DFT results

Q: What does rev-vdW-DF2 give for O in a subsurface interstitial site of TiN(100) (1.4 O/nm², most stable site at a depth of 2.15–4.3 Å) (remark: this method missed its lab check on pure metals)?
A: The absorption energy (O taken from gaseous H2O minus H2, negative if exothermic) is 4.08 eV and the energy relative to O on the surface is 4.60 eV.

Task: estimate the RPBE on rescaled rev-vdW-DF2 geometries result for S in a subsurface interstitial site below the Ni-terminated (100) face of Ni2Si in the δ phase (cell axes with b < a < c, 1.9 S/nm², most stable site 2.15–4.3 Å below the surface) (remark: the same calculation in rev-vdW-DF2 missed its lab check on pure metals; the clean slab may be magnetic; a host atom moved far off its site; metastable, as a structure with a displaced host atom lies over 1 eV lower).
Answer: absorption energy (S taken from gaseous H2S minus H2, negative if exothermic) 4.24 eV

Q: What does BEEF-vdW on rescaled rev-vdW-DF2 geometries give for H absorbed interstitially just under the (111) surface of Pd (1.7 H/nm², most stable site at a depth of 2.15–4.3 Å)?
A: The absorption energy (H taken from gaseous ½ H2, negative if exothermic) is 0.12 eV.

Task: estimate the RPBE on rescaled rev-vdW-DF2 geometries result for P absorbed interstitially just under the (100) surface of W (1.2 P/nm², most stable site at a depth of 2.15–4.3 Å) (remark: the same calculation in rev-vdW-DF2 missed its lab check on pure metals; metastable, as a structure with a displaced host atom lies over 1 eV lower).
Answer: absorption energy (P taken from gaseous PH3 minus 3/2 H2, negative if exothermic) 4.98 eV and energy relative to P on the surface 8.01 eV

Q: What does BEEF-vdW on rescaled rev-vdW-DF2 geometries give for H absorbed interstitially just under the (110) surface of Rh (1.6 H/nm², most stable site at a depth of 2.15–4.3 Å)?
A: The absorption energy (H taken from gaseous ½ H2, negative if exothermic) is 0.48 eV.

Task: estimate the BEEF-vdW on rescaled rev-vdW-DF2 geometries result for subsurface interstitial B under the Si/Ti-terminated Ti5Si3(0001) surface (2.1 B atoms/nm², most stable site up to 2.15 Å deep) (remark: the same calculation in rev-vdW-DF2 missed its lab check on pure metals).
Answer: absorption energy (B taken from gaseous BH3 minus 3/2 H2, negative if exothermic) -2.33 eV and energy relative to B on the surface -2.14 eV

Task: estimate the BEEF-vdW on rescaled rev-vdW-DF2 geometries result for interstitial H beneath the Si-terminated C49-TiSi2(021) surface (axes a < c < b, 1.2 H atoms/nm², most stable site 2.37 to 4.73 Å deep) (remark: the same calculation in rev-vdW-DF2 missed its lab check on pure metals; the real surface would probably be partly covered by its own adatoms).
Answer: absorption energy (H taken from gaseous ½ H2, negative if exothermic) 1.07 eV and energy relative to H on the surface 1.33 eV

Task: estimate the BEEF-vdW on rescaled rev-vdW-DF2 geometries result for subsurface interstitial B under the ferromagnetic Ni(111) surface (2.1 B atoms/nm², lowest-energy site within 2.15 Å below the surface) (remark: the same calculation in rev-vdW-DF2 missed its lab check on pure metals).
Answer: absorption energy (B taken from gaseous BH3 minus 3/2 H2, negative if exothermic) -0.88 eV and energy relative to B on the surface -0.64 eV

Task: estimate the r2SCAN+rVV10 on rescaled rev-vdW-DF2 geometries result for subsurface interstitial B under the Mo(100) surface (1.3 B atoms/nm², most stable site up to 2.15 Å deep) (remark: the same calculation in rev-vdW-DF2 missed its lab check on pure metals; a host atom moved far off its site; metastable, as a structure with a displaced host atom lies lower).
Answer: absorption energy (B taken from gaseous BH3 minus 3/2 H2, negative if exothermic) -0.64 eV and energy relative to B on the surface 1.68 eV